First-principles data

With r2SCAN+rVV10, we obtain for a supported In_5 cluster on Mo(110) with a half-monolayer (2×1) adlayer of O in 3-fold hollows (energetically preferred 3D or upright adsorption geometry) a shortest In-In distance within the cluster of 3.11 Å, a shortest distance to a surface O atom of 2.45 Å, a net Bader charge on the cluster of 1.50 e, a net Hirshfeld spin moment on the cluster of 0.0 μB and an adhesion energy against the free cluster frozen in this shape (positive if bound) of 7.75 eV.
With r2SCAN+rVV10, we obtain for a 4-atom indium cluster supported on bare β-Si3N4(0001) (lowest-energy flat-lying configuration) (remark: the surface is metastable, as it has a lower form) a shortest In-In distance within the cluster of 2.89 Å, a shortest distance to a surface N atom of 2.33 Å, a net Bader charge on the cluster of 2.19 e, a net Hirshfeld spin moment on the cluster of 0.0 μB and an adhesion energy against the free cluster frozen in this shape (positive if bound) of 9.49 eV.
Calculations on an adsorbed indium cluster of 5 atoms on clean TiC(100) (energetically preferred 3D or upright adsorption geometry) with r2SCAN+rVV10 yield a shortest In-In distance within the cluster of 3.10 Å, a shortest distance to a surface C atom of 2.33 Å, a net Bader charge on the cluster of 0.66 e, a net Hirshfeld spin moment on the cluster of 0.0 μB and an adhesion energy against the free cluster frozen in this shape (positive if bound) of 6.29 eV.
With r2SCAN+rVV10, we obtain for In_3 on Si(111) terminated with 1 ML CH3, counted as one CH3 per top Si atom (energetically preferred 3D or upright adsorption geometry) a shortest In-In distance within the cluster of 2.91 Å, a shortest distance to a surface H atom of 3.09 Å, a net Bader charge on the cluster of 0.06 e, a net Hirshfeld spin moment on the cluster of 2.8 μB and an adhesion energy against the free cluster frozen in this shape (positive if bound) of 0.35 eV.